Simulation summary

α-quartz SiO2(10-10) with 7.6 vicinal silanols per nm², reaction O-H* + SiMe3(NMe2) → O-SiMe3* + HNMe2 (first ligand exchange), 1.31 nm² supercell by HSE06-D3(BJ)//r²SCAN+rVV10 (remark: r2SCAN+rVV10 missed its lab check on barriers; a barrierless path may exist; a higher saddle may lie on the way; a lower path may exist; the saddle covers only a later part of the step) -> Ea (relative to the path's starting point) 0.97 eV, relative energy of the transition state (zero = separated reactants) -0.02 eV
H/Si(001)-(2×1) surface, reaction GeCl2(g) + H* → GeHCl2* (insertion in a surface bond) at a surface Si atom, cell area 2.36 nm² by HSE06-D3(BJ)//r²SCAN+rVV10 with a CCSD(T) cluster correction (remark: not checked against measurements) -> Ea (from the adsorbed state) 1.21 eV, transition state energy ETS referenced to the non-interacting reactants 0.63 eV, backward energy barrier 1.67 eV, overall activation energy (maximum energy increase from any state to any later state) 1.21 eV
non-crystalline Ta2O5 with 4.7 surface OH groups per square nanometer, reaction O-H* + Mo(PhEt)2 → O-Mo(PhEt)(PhEt·H)* (Mo(PhEt)2 = bis(ethylbenzene)molybdenum), surface cell area 1.27 nm² by r²SCAN+rVV10 (remark: this method missed its lab check on barriers; a lower path may exist; crowded by its periodic images; one patch of a glass that a learned potential made; the slab has a lower form) -> Ea from the adsorbed state 1.26 eV, ΔETS (vs. separated reactants) -0.15 eV
Si0.5Ge0.5(100)-(2×1), with one Cl on each dimer atom, etch step (*Ge)(*Si)SiCl2 → the surface without it + SiCl2(g) (SiCl2 leaving; once the site has reacted with 1 Cl2), 1.22 nm² supercell by HSE06-D3(BJ)//r²SCAN+rVV10 with a ωB97M-V cluster correction (remark: r2SCAN+rVV10 missed its lab check on barriers; a lower path may exist; includes the strain of a crowded layer; no saddle was found; one random arrangement of the alloy) -> forward activation energy 1.98 eV, max_(i<j) (Ej − Ei) along the reaction path, including desorption 1.98 eV
Si3N4 (amorphous, surface F: 4.3 nm⁻², surface NH: 4.3 nm⁻²), etch step (*N)2SiF2 + CH3F(g) → (*N)SiF3 + *N(CH3) (CH3F breaking the Si-N back bond; once the site has reacted with 1 HF), Si site with initial bond lengths Si-F 1.58, 1.58 Å and Si-N 1.72, 1.74 Å, breaking the 1.72 Å bond, 1.16 nm² cell by r²SCAN+rVV10 (remark: this method missed its lab check on barriers; its edge-sharing tetrahedra may be unusually reactive; one patch of a glass that a learned potential made; one site of one small amorphous model; the surface is metastable, as it has a lower form) -> energy barrier from the adsorbed reactants to the transition state 2.73 eV, transition state energy ETS referenced to the free reactants 2.34 eV, energy barrier for the reverse reaction 3.42 eV, overall activation energy (maximum energy increase from any state to any subsequent state) 2.73 eV